First-principles data

isolated slab with 6 metal-atom layers built from bulk non-polar Pbcn ZrO₂ in the (001) orientation, Miller indices referred to a 5.0 × 5.6 × 5.2 Å cell, 2 H₂O adsorbed per 28 Å² surface cell on each side by r2SCAN+rVV10 (remark: not checked against measurements; the Pbcn crystal isn't quite a minimum; it may have no barrier to the lower form; sensitive to the arrangement of H; only metastable; the k-mesh can miss a band edge) -> bulk-referenced electron affinity (average of the two surfaces) 1.89 eV
gaseous Cu(nacnac)(CO), name: carbonyl(N,N'-dimethyl-2,4-pentanediiminato)copper by PBE0-D3(BJ)//ωB97X-D3(BJ) (remark: not checked against measurements) -> first vertical ionization energy 6.72 eV, adiabatic ionisation potential (AIP) 6.62 eV
a 3-atom Sn cluster on Ru(0001), lowest form found, unreacted with the surface by RPBE (remark: the same calculation in r2SCAN+rVV10 missed its lab check) -> island binding energy per atom with respect to well-separated adatoms (> 0 if bound) 0.12 eV, energy cost of splitting off one atom as an isolated adatom 0.22 eV, mean adsorption energy per atom relative to free atoms (positive = exothermic) 3.99 eV
overlayer of SiF on Si-terminated NbSi₂(10-12), cell cross-section 1.53 nm^2 by optB88-vdW//rev-vdW-DF2 (remark: not checked against measurements; the surface itself rearranges) -> adlayer formation energy per adsorbate at 5.9 nm⁻², from HF(g), SiH₄(g) and H₂(g) -1.60 eV
F-terminated m-HfO₂(-111) (18.3 F nm⁻²), ligand transfer F* + TiCl4 → Cl* + TiFCl3, which hands Cl to a top Hf atom (originally bonded to 5 F and 3 O; already with 1 Cl in place of as many F), 1.31 nm^2 surface supercell by RPBE//r2SCAN+rVV10 (remark: not checked against measurements; the ligand ends on another atom; the starting surface has a lower form; the surface is metastable, as it has a lower form) -> E_rxn, isolated reactants to isolated products 0.21 eV, desorption energy of the product molecule -1.52 eV
a-Si₃N₄ with 4.3 NH₂/nm² and 4.3 NH/nm², reaction N-H* + Si(nPr)Cl3 → N-Si(nPr)Cl2* + HCl (Si(nPr)Cl3 = trichloro(propyl)silane), simulation cell cross-section 1.16 nm² by rev-vdW-DF2//r2SCAN+rVV10 (remark: r2SCAN+rVV10 missed its lab check on barriers; its edge-sharing tetrahedra may be unusually reactive; one patch of a glass that a learned potential made; the slab has a lower form) -> reaction barrier from the adsorbed state 0.50 eV, energy of the transition state with respect to the separated reactants -0.11 eV
a-SiO₂ with a surface OH coverage of 4.1 per nm², reaction O-H* + Hf(NMe2)4 → O-Hf(NMe2)3* + HNMe2 (Hf(NMe2)4 = tetrakis(dimethylamido)hafnium) at a full inhibitor layer of 2,2,6,6-tetramethyl-3,5-heptanedione (enol) (bound by Hthd + OH* → C11H19O2* + H2O; 1.4 per nm²), less one molecule per cell,, at a gas pressure of 10 Pa, in a 1.45 nm² simulation cell by transition-state theory on ωB97M-V//r2SCAN+rVV10 (remark: not checked against measurements; from a constrained structure, not a true saddle; one patch of a glass that a learned potential made; other bonds change too; the slab has a lower form; with estimated vibrations) -> lg(k_rev/s⁻¹), T = 250 °C -14.2
amorphous InGaZnO4 of low density (5.24 g/cm³), Ga atom (bonded to 4 O; 3.98 Å from the defect) at interstitial H (charge +1; as a hydroxyl; nearest metals Ga at 2.4 Å, Ga at 2.5 Å, Zn at 2.9 Å, Zn at 3.1 Å and Ga at 3.2 Å) by HSE06 on r2SCAN geometries (remark: such values missed their lab check; a learned potential made the glass) -> ⁷¹Ga NMR quadrupolar coupling parameter C_Q -35.8 MHz